First-principles data

Within r²SCAN, Fr2TlPdF6 (space group Fm-3m) is found to have a mean electron mass of 0.87 m_e.